DFT results

compound, symmetry, case, method, remark, result
Cs2TaSI5, I4mm, -, HSE06, -, calculated band gap Eg 1.94 eV
Zr2N2O, I4/mmm, -, r2SCAN, without LO-TO splitting, highest Γ-point phonon frequency 760 cm⁻¹
delafossite YCuO2, R-3m, +3% shear strain between [11-20] and [1-100], r2SCAN, -, average nearest-neighbor distance ⟨dNN⟩ 1.930 Å; minimum first-shell distance around Cu 1.817 Å; distance from Cu to its farthest first-shell neighbor 1.817 Å
MgTi2O4 spinel, "Fd-3m, cubic", +3% biaxial strain in the (110) plane, GFN1-xTB (tight binding), -, mean atomic volume 9.5 Å^3/atom
monoclinic Be1 Mg1 Pb1 Sn1 Te4, "P2/m, monoclinic", -, optB88-vdW, doubtful: it includes the strain energy of another functional's geometry, ΔHf -0.32 eV atom⁻¹
rhombohedral Ge4 Mn1 S2 Se3, "R3m, rhombohedral", -, HSE06, not the ground state, calculated band gap Eg 0.94 eV
orthorhombic Al1 Cu1 Se1 Te1, "I2_12_12_1, orthorhombic", -, PBEsol, doubtful, static k value 11.3
MoCoRh5Pb, Pmmm, -, PBEsol, -, density of electronic states g(E) within roughly 0.2 eV on either side of the Fermi level 0.795 states/eV per atom; Voigt–Reuss–Hill shear modulus 125.5 GPa; modulus of elasticity (Hill average) 321.6 GPa; Poisson's ratio (Voigt–Reuss–Hill average) 0.282; polycrystalline P-wave velocity 5.684 km/s; transverse wave speed cT in a polycrystalline solid 3.134 km/s
monoclinic Ca1 Na2 S1 Sn1 Te3, "Cm, monoclinic", -, PBEsol, -, lowest Γ-point phonon frequency excluding acoustic modes (imaginary reported as negative) 28.10 cm⁻¹
orthorhombic Bi3 Co5 Mn3 Ru1, "Imm2, orthorhombic", -, r2SCAN, -, calculated band gap Eg 0.00 eV
monoclinic Bi2 Fr2 Ga2 O1, "C2/m, monoclinic", -, TM, -, mean atomic volume 32.1 Å^3/atom
orthorhombic Al3 As2 Ga1 P2, "Amm2, orthorhombic", at 2 GPa, WC, -, calculated lowest direct band-gap energy E_dir 1.359 eV